Calculated properties

When an O-vacancy defect close to the Al2O3-on-InAs(001) interface (InAs termination: In) (0.4 Å into the amorphous Al2O3 from interface 1, the upper cation-terminated (001) face of InAs against Al2O3, total charge 0, reaction: the O vacancy + H2 → 2 H on its cations) is calculated with HSE06 (remark: one path at one site in one model; the H2 is bound to the site; an end point may not be fully relaxed; may include a change elsewhere in the stack; the reactants have a lower arrangement; not checked against measurements), the forward activation energy is 0.15 eV and the energy difference between final and initial states, E_f − Ei is -0.82 eV.
When the band of the up-and-down vibration of H bonded to three Rh (one mode per cell) at the reacting site before the step NMe2* + H* → HNMe2 (earlier: HNMe2 dissociates at a bond to H) on bare rhodium (111) substrate (cell area 1.0 nm²) is calculated with PBEsol (remark: not checked against measurements), the infrared intensity I⊥ (per cell, field perpendicular to the surface plane) is 0.0 km/mol.
We ran HSE06 ΔSCF on r2SCAN+rVV10 geometries on an N atom (in H3N2; bonded to 2 H and N; accepting an H bond from O, donating an H bond to O) of the adsorbed product of the step OH* + N2H4 → NHNH2* + H2O on hydroxylated rutile SnO2(110), with 4.7 terminal OH and 4.7 bridging OH per nm² (coverage 0.78 per nm²) (remark: its lab check passed, but had no case like this; the product may have lower forms) and found that its binding energy Eb of the nitrogen 1s level with respect to the vacuum level of the surface without adsorbates (calibrated to one measured line) is 405.78 eV.
When the reaction La-O + HCl → La-Cl + H-O of one molecule with one La-O bond in amorphous-phase La2O3 (at one 2.78 Å bond picked for a low transition state and for a low product, with the attacked La bonded to 7 O, and the leaving O to 4 La at angles of 83°, 103° and 163° to the bond) is calculated with r2SCAN+rVV10 (remark: this method missed its lab check on reaction energies; a learned potential made the glass; other bonds change too; the search is unsure in glasses with a metal; the molecule falls apart with no barrier; counted from a lower form of the glass), the ΔG_rxn (25 °C, each gas at 1 bar) is -2.28 eV, the ΔG_rxn (400 °C, each gas at 1 bar) is -1.69 eV and the ΔG_rxn (900 °C, each gas at 1 bar) is -0.94 eV.
We ran r2SCAN+rVV10 on a single bismuth atom on the (0001) face of magnesium and found that its d_min(adatom–Mg) at the lowest-energy adsorption site is 2.83 Å, its had at the global-minimum site (zero at the clean surface's outermost atom) is 2.01 Å and its adatom local spin magnetic moment, magnitude, by Hirshfeld analysis at the energetically most favourable site is 0.00 μ_B.
When As on N's site next to P on N's site in wurtzite GaN in P63mc (charge +1, spin 1/2, about C1 symmetry) is calculated with PBEsol on HSE06 geometries, the total spin population on the As atoms is 0.26 electrons, the total spin population on the Ga atoms is 0.20 electrons, the total spin population on the N atoms is 0.32 electrons and the total spin population on the P atoms is 0.23 electrons.
When the aqueous conversion of [CrO2(C2O4)(H2O)] (distorted trigonal bipyramidal, singlet, ligand bound by 2 carboxyl O) to [CrO2(C2HO4)(OH)(H2O)] (octahedral, singlet, ligand bound by 2 carboxyl O, protonated at carboxyl O) (balanced by liquid water; ligand, in any protonation state: oxalate) is calculated with ωB97M-V/SMD//B3LYP-D4 with no outer waters (remark: not checked against measurements), the ΔG⦵ at 25 °C is 19.1 kJ/mol.
When the aqueous cleavage of the Mo-N bond of MoO2(OH)-NHMoO2OH (a cluster model of the oxidised surface of a nitride of Mo) by water (3 further explicit waters, in pure water, hydrolysis) is calculated with ωB97M-V/C-PCM//B3LYP-D4 (remark: this method missed its lab check; includes the metal's uptake of water; the metal may hold too few waters; forms with a further bridge, which can be much lower, were left out), the ΔG of the reactant complex vs. separated reactants (25 °C) is -31.4 kJ/mol, the Gibbs free energy of activation for Mo–N bond cleavage at 25 °C relative to the separated reactants is -1.4 kJ/mol and the ΔG of the product complex vs. separated reactants (25 °C) is -92.3 kJ/mol.
We ran a mean-field microkinetic model on RPBE//rev-vdW-DF2 (worse than guessing on published processes) on thermal ALD of Ni2Al3 on Al-terminated Ni2Al3(10-11) from Ni(dmap)2, then Al(CH3)2Cl, then H2 (doses: 10 Pa for 2 s then 100 Pa for 10 s then 100 Pa for 10 s, with 5 s purges, dmap: 1-dimethylamino-2-propoxide) (remark: this model missed its lab check; growth from the precursor alone may be false; the precursor already loosens a ligand as it lands; the model has no sink for the precursor's carbon, so any that stays limits growth; saturation is unsure, as dense layers rebuild the surface; unlimited, CVD-like growth from an endless supply of gas, off the film's composition, with solid C favoured) and found that its net Al GPC at 200 °C is 0.17 atoms/nm² and its net Ni GPC at 200 °C is 0.17 atoms/nm².
When Ti diffusing interstitially in argutite (germanium(IV) oxide) (path: the lowest for long-range travel along one line, charge +2) is calculated with DD-r2SCAN (remark: not checked against measurements), the minimum eigenvalue of ΔPij = Pij(saddle) − ⟨Pij(ground state)⟩, averaged over orientations, P being the elastic dipole tensor (positive for expansion) is -27.5 eV, the middle eigenvalue of ΔP = P_saddle − ⟨P_ground state⟩, with ⟨ ⟩ the average over orientations (positive for lattice expansion) is -18.1 eV and the maximum eigenvalue of the elastic dipole difference P_saddle − ⟨Pgs⟩, with ⟨ ⟩ the average over orientations (positive = expansive) is 2.5 eV.
We ran PBEsol on HSE06 geometries on a H–Mg defect pair (H_i–Mg_Al) in θ-aluminum(III) oxide (charge -1, spin 1/2, on the Al site with 6 O at a mean 1.93 Å, about C1 symmetry, nucleus: Al with 4 O at 1.77 to 1.79 Å and 1 H at 1.99 Å, 1.99 Å from the atom with the most spin) (remark: this charge is never the stable one; the isotropic part lacks core polarization) and found that its isotropic component of the aluminum-27 hyperfine interaction is 34.6 MHz and its ²⁷Al anisotropic hyperfine constant b (A∥ = a + 2b) is 8.47 MHz.
We ran PBEsol on HSE06 geometries on Si on Zn's site with added H (charge +3; 3.7 Å into the amorphous InGaZn4O7 from the interface; nearest its centre are H at 1.4 Å, Si at 1.4 Å and O at 1.6 Å) in a stack of amorphous HfO2 on amorphous InGaZn4O7 (remark: atoms' shifts narrowly missed their lab check; one small model of the interface; includes a wider rearrangement of the stack) and found that its initial-state O 1s BE with the defect minus that without it, for one atom 1.6 Å from the defect center is 1.54 eV, its initial-state contribution to the defect-induced O 1s binding-energy shift ΔEB of an individual atom 1.9 Å from the defect center (algebraically lower of 2 distinct shifts at that distance) is 0.61 eV, its defect-induced O 1s XPS binding energy shift in the initial-state approximation for the one atom of the higher-valued of 2 types located 1.9 Å from the center of the defect is 0.90 eV, its initial-state O 1s BE with the defect minus that without it, for one atom 2.0 Å from the defect center is 1.66 eV, its initial-state In 3d BE with the defect minus that without it, for one atom 2.4 Å from the defect center is 0.93 eV and its initial-state O 1s BE with the defect minus that without it, for one atom 2.6 Å from the defect center is 0.47 eV.
We ran LAK on r2SCAN geometries on an In atom (bonded to 5 O; to 6 O without the defect; 3.59 Å from the defect) at an O vacancy with one H 2.3 Å away (charge -1; as H on metal; the missing O was bonded to 4 In; the metals nearest to the vacant site are Ga at 1.6 Å, In at 2.2 Å, In at 2.3 Å, In at 2.6 Å and In at 3.7 Å) in amorphous indium-gallium oxide (3:1 In:Ga) (remark: such values missed their lab check, which had only other elements; a learned potential made the glass; it may ionize in a larger cell; metals trap two of the electrons, and in HSE06 such forms are almost never as stable as charge +1) and found that its QCC C_Q for In-115 is 330 MHz.
When polar Pca2₁ Hf0.5Zr0.5O2 with cation-site Sc and anion-site F fractions of 3.12% and 1.56% respectively (cell relaxed to zero stress, single Zr16Hf15ScO63F SQS, all units switched together via the tetragonal structure) is calculated with LDA (remark: the same calculation in r2SCAN+rVV10 missed its lab check; real films switch at far lower fields), the ideal coercive field from the steepest point of the switching energy profile, forward is 14.6 MV/cm and the intrinsic coercive field from the maximum slope of the switching path, backward is 14.1 MV/cm.
When substitutional Ni on the Ga site at the As-core undissociated 60° dislocation in GaAs (gallium monoarsenide) in F-43m, cubic (Burgers vector 1/2⟨110⟩, line along ⟨110⟩, glide plane (111), core structure: glide set, with a 5/7 ring and a single period, one defect per 16.0 Å of line) is calculated with HSE06 on r2SCAN geometries (remark: the same calculation in r2SCAN missed its lab check in Si; includes the potential of a charged line, which depends on the cell), the defect–dislocation binding energy for q = -1, positive for attraction is 0.42 eV.
When an ordered monolayer of the silanetriol C18H40O3Si (O-H* + R-Si(OH)3 → O-Si(OH)2R* + H2O, R = octadecyl) on hydroxylated monoclinic ZrO2(-111) with 4.5 bridging OH per nm² (molecular coverage 4.51 nm⁻², 2 per periodic cell) is calculated with optB88-vdW on rev-vdW-DF2 geometries (remark: this kind of calculation missed its lab check; such changes were mostly too negative; the silanes aren't cross-linked; includes a rearrangement of the surface), the change in work function after coating, taken as the vacuum-level step with band bending neglected is 0.74 eV.
When the conversion of surface-bound MoF6 and Si(CH3)3 into surface-bound MoF5 and SiF(CH3)3 on Mo(110) is calculated with harmonic transition-state theory on optB88-vdW//rev-vdW-DF2 (remark: the same calculation in rev-vdW-DF2 missed its lab check on barriers; only an estimate, as no saddle converged; further bonds break past the saddle), the log10 of the site-normalized backward rate constant in s⁻¹ at unit coverages, 300 °C is -1.8.
When interstitial C at the Σ5 (310)[001] symmetric tilt grain boundary in fcc Cu (one C atom per 0.20 nm² of boundary, pulled along its normal at 0 K with the lateral lattice held, 40-site bicrystal 3.6 Å across at its narrowest with boundaries 12 Å apart) is calculated with r2SCAN (remark: not checked against measurements), the relative change in ideal tensile strength σ_max from the clean-boundary value is -11.3 %.
When substitutional Ce on the Ga site (CeGa) in ZnInGaO4 (IGZO) in R3m, rhombohedral (ordered cell, q = +1, no phonon-electron scattering, n_def = 1e20 cm⁻³, isotropic average) is calculated with HSE06 (partly with r2SCAN force constants) + T-matrix and Boltzmann transport (remark: the same calculation in r2SCAN missed its lab check on dopants that give free carriers; the defect's scattering is probably a little low; the real, disordered material conducts heat much less well), the lattice thermal conductivity κL at room temperature including only the force-constant perturbation of the defect is 21.6 W/m·K.
We ran HSE06 on S on O's site in HfZrO4 in Pc (polar orthorhombic phase, Hf and Zr in alternate (001) planes, charge +1, spin 1/2, on the O site with 2 Hf and 1 Zr at a mean 2.11 Å, about C1 symmetry, nucleus: O with 2 Zr at 2.14 to 2.28 Å and 2 Hf at 2.15 to 2.30 Å, 2.75 Å from the atom with the most spin) (remark: this charge is never the stable one) and found that its principal component of A(¹⁷O) with the smallest absolute value is -7.76 MHz, its ¹⁷O A-tensor eigenvalue of intermediate magnitude is -7.92 MHz, its largest-magnitude principal value of the ¹⁷O hyperfine tensor is -35.4 MHz and its core spin-polarisation contribution to A_iso(¹⁷O) is 7.57 MHz.
We ran DD-r2SCAN on a vacancy–S defect pair (VN–SN) in AlN (aluminium nitride) (ground-state configuration in each charge state) (remark: not checked against measurements) and found that its Ω_rel at q = 0 is 13.2 Å^3, its slope of the defect formation energy versus biaxial strain in the (001) plane (tensile positive) for charge state 0 is -240 meV/%, its rate of change of the formation energy with uniaxial-stress tensile strain along [100], q = 0, lowest value over orientations is -139 meV/% and its strain derivative of the defect formation energy for uniaxial stress along [100] (tensile strain positive), charge state 0, maximum over defect orientations is -38 meV/%.
We ran r2SCAN on an O atom (bonded to 2 In and 1 Ga; 3.87 Å from the defect) at an O vacancy (charge +2; the missing O was bonded to 3 In and 1 Ga; nearest metals In at 2.3 Å, Ga at 2.4 Å, In at 2.5 Å, In at 3.2 Å and Ga at 3.5 Å) in amorphous In-Ga oxide (In:Ga = 2:1) (remark: not checked against measurements; a learned potential made the glass; without the cell's charged background, about 0.2 eV higher per unit of positive charge; with the core hole its sign may differ) and found that its initial-state ΔBE(O 1s) vs. the O mean in the defect-free film is 0.11 eV and its change in the atom's initial-state O 1s binding energy on introducing the defect is 0.18 eV.
When subsurface interstitial H under the Si/Ti-terminated Ti5Si3(0001) surface (the most weakly bound atom of an adsorbed layer of 10.4 H atoms/nm² (5 per cell), with the others left on the surface, most stable site up to 2.15 Å deep) is calculated with rev-vdW-DF2, the ν_min(H) (lowest of 3 modes, fixed host) is 702 cm^-1, the median of the three hydrogen vibration frequencies in the rigid-lattice approximation is 770 cm^-1 and the H vib. freq. (fixed host, max. of 3 modes) is 904 cm^-1.
We ran HSE06 on a H–O defect pair (H_i–O_N) in zinc-blende boron nitride (charge +1, spin 1/2, about C3v symmetry, nucleus: B with 4 N at 1.54 to 1.57 Å, 3.32 Å from the atom with the most spin, mean of 3 alike) (remark: this charge is never the stable one; in a test radical the isotropic part was over 25% off the all-electron value) and found that its A(¹¹B) principal value (smallest in magnitude) is 12.3 MHz, its boron-11 HFC principal value (second largest in magnitude) is 13.1 MHz, its ¹¹B hyperfine tensor eigenvalue of largest magnitude is 18.4 MHz and its core polarisation term of the ¹¹B isotropic HFCC is -1.02 MHz.